Q: What does r2SCAN ΔSCF on HSE06 geometries give for a Si atom (bonded to 1 O at 1.68 Å, 2 Si at 2.36 to 2.44 Å and 1 Ge at 2.37 Å; 0.7 Å into the Si0.25Ge0.75 from the interface) in a stack of SiO2 on relaxed Si0.25Ge0.75(001) (remark: atoms' shifts narrowly missed their lab check; one small model of the interface; the alloy is an ordered stand-in; the frozen core made Si's shifts 12% too large in test molecules)?
A: The core-level Si 2p binding-energy shift (relative to the mean line inside the Si0.25Ge0.75) is 0.71 eV.

Q: What does r2SCAN meta-GGA give for B2 LuMg in Pm-3m (r2SCAN structure)?
A: The ballistic conductance per area (across the (001) plane) is 0.656 ×10¹⁵ S/m², the ballistic conductance per area (across the (110) plane) is 0.707 ×10¹⁵ S/m² and the ballistic conductance per area (across the (111) plane) is 0.685 ×10¹⁵ S/m².

Q: What does transition-state theory on r2SCAN+rVV10 (no better than guessing on published processes) give for the initial uptake of Hf(NO3)4 after the inhibitor acetic acid (100 Pa; a layer with a one-molecule gap in each cell wherever it stays) on bare W(110) versus amorphous SiO2 with 4.1 OH per nm² (precursor at 10 Pa) (remark: this method missed its lab check on sticking probabilities; first steps on ideal surfaces, not a film's selectivity; one patch of a glass that a learned potential made; the limits are for a further step that takes 1 s or no time; the slab has a lower form; this approach missed its lab check on selectivity; uptake on W(110) is rough)?
A: The lower limit of log10 of the uptake rate on W(110) over that on SiO2 (150 °C) is 0.0 and the upper limit of log10 of the uptake rate on W(110) over that on SiO2 (150 °C) is 1.2.

Q: What does r2SCAN+rVV10 give for isolated Pt atom on defective free-standing ML InSe (one V_Se, upper face) (relaxed adsorption geometry, approach from above)?
A: The Bader charge of Pt is -0.71 e, the Hirshfeld moment of Pt is 0.00 μB, the net spin moment is 0 μB and the shortest Pt-In distance is 2.59 Å.

Q: What does rev-vdW-DF2 give for the reaction Mo(CO)6* + O* → Mo(CO)5* + CO2* on Mo(110) precovered with 9.1 O per nm² (1.75 nm² cell) (remark: this method missed its lab check on clean surfaces' barriers; the barrier may be too high, as the path starts above the reactants' lowest state; the saddle has no imaginary mode on a rigid slab; the clean surface's cell may differ in width)?
A: The energy of the transition state less that on the clean surface, both relative to the gas is 2.50 eV.

Task: estimate the r2SCAN meta-GGA result for interstitial H near the interface of Al2O3 on GaN(0001) (2.5 Å into the GaN from interface 1, the Ga face, (0001), of GaN against Al2O3, bonded to 1 N at charge +1, bonded to 2 Ga at charge -1) (remark: one site in one model; its depth differs with its charge; the same calculation in HSE06 missed its lab check).
Answer: effective correlation energy U (charge 0) -2.38 eV

Q: What does r2SCAN with spin–orbit coupling + Boltzmann transport with a constant mean free path give for Pt3Sb in I4/mmm (crystal structure from r2SCAN) (remark: the same calculation in r2SCAN missed its lab check; so anisotropic that a polycrystal's value can lie far from the mean)?
A: The apparent carrier density from the size of the mean Hall coefficient at 295 K is 0.835 ×10²² cm⁻³ and the Hall mobility at 295 K per nm of mean free path is 1.29 cm²/(V s).

Task: estimate the CCSD(T)//ωB97X-D3(BJ) result for SeCl3 → SeCl2 + Cl (gas phase) (remark: not checked against measurements).
Answer: bond dissociation energy at 0 K 0.95 eV

Q: What does HSE06 ΔSCF on r2SCAN geometries give for an O atom (of a hydroxyl; neighbours Ga at 1.89 Å (which has 4 O), In at 2.31 Å (4 O); H at 0.975 Å; 0.97 Å from the defect) at interstitial H (charge -1; as a hydroxyl; nearest metals Ga at 2.5 Å, In at 2.8 Å, Zn at 3.1 Å, Ga at 3.2 Å and Zn at 5.4 Å) in low-density amorphous structure of InGaZnO4 at 5.24 grams per cubic centimetre (remark: a learned potential made the glass; it may ionize in a larger cell; metals trap two of the electrons, and in HSE06 such forms are almost never as stable as charge +1; includes a lasting rearrangement of the glass; without the cell's charged background, about 0.2 eV higher per unit of positive charge)?
A: The core-level O 1s binding-energy shift (relative to its element's mean in the defect-free film) is 1.76 eV.

Q: What does r2SCAN+rVV10 give for an m-ZrO2 (110) slab in vacuum (P21/c, 12 cation layers) (nothing adsorbed on either face) (remark: not checked against measurements)?
A: The mean bond length of O bound to 2 cations (at the surface) is 1.99 Å, the mean Bader charge of O bound to 2 cations (at the surface) is -1.25 e, the mean bond length of O bound to 3 cations (at the surface) is 2.12 Å and the mean Bader charge of O bound to 3 cations (at the surface) is -1.32 e.

Q: What does r2SCAN meta-GGA give for the N-S pair (interstitial N and S off-centre on a vacant Al site) in Al in Fm-3m (108-site supercell, 3.49 Å apart, sharing 1 host neighbour, N beside 4 Al, S beside 3 Al) (remark: not checked against measurements; may include binding to the vacancy beside S)?
A: The binding energy (positive if they attract) is 0.148 eV.

Task: estimate the r2SCAN meta-GGA result for an In atom (bonded to 6 O; 3.52 Å from the defect) at an O vacancy holding one H (charge -1; as H on metal; the missing O was bonded to 2 In and 1 Zn; nearest metals Zn at 1.8 Å, In at 2.1 Å, In at 2.3 Å, In at 3.3 Å and In at 3.4 Å) in amorphous In-Ga-Zn oxide (In:Ga:Zn = 2:1:3) (remark: not checked against measurements; a learned potential made the glass; metals trap two of the electrons, and in HSE06 such forms are almost never as stable as charge +1; includes a lasting rearrangement of the glass; without the cell's charged background, about 0.2 eV higher per unit of positive charge; with the core hole its sign may differ).
Answer: initial-state In 1s binding-energy shift (relative to its element's mean in the defect-free film) 0.21 eV and initial-state In 1s binding-energy shift (relative to the same atom without the defect) 0.11 eV

Task: estimate the DFT (PBEsol) result for the band of the O-H stretch of OH bonded to Hf (the 3rd highest in wavenumber of 3 such; one mode per cell) at the reacting site before the step Hf-O-H* + ZrCl4 → Hf-O-ZrCl3* + HCl (earlier: HfCl4 binds at O-H and loses Cl as HCl, then H2O replaces the grafted group's Cl with OH, releasing HCl (three times)) on α-cristobalite SiO2(101) with 4.9 single silanols per nm² (1.6 nm² cell).
Answer: mean length of the stretching bonds 0.973 Å

Task: estimate the r2SCAN-D4//ωB97X-D3(BJ) result for the gas-phase dissociation Ir(allyl)(CO)3 → Ir(CO)3 + allyl (remark: not checked against measurements).
Answer: bond dissociation energy at 0 K 2.62 eV

Q: What does PBE0-D3(BJ) give for gaseous [TaI5]2?
A: The shortest Ta-I distance (centre to ligand) is 2.641 Å, the longest Ta-I distance (centre to ligand) is 2.914 Å, the intrinsic atomic orbital charge on the central Ta is 0.75 e, the Bader charge on the central Ta is 1.98 e and the distance between the two central atoms is 4.491 Å.

Task: estimate the HSE06 (relaxed in HSE06) result for interstitial O in amorphous In-Ga-O with an In/Ga atomic ratio of 1/2 (at a site where it rests at charge 0 as a peroxide ion, with O bonded to Ga at 1.90 Å, Ga at 1.97 Å, and O bonded to In at 2.15 Å, In at 2.26 Å) (remark: a learned potential made the glass; not checked against measurements, and a related check on crystals missed; one site in one model).
Answer: effective correlation energy U -0.64 eV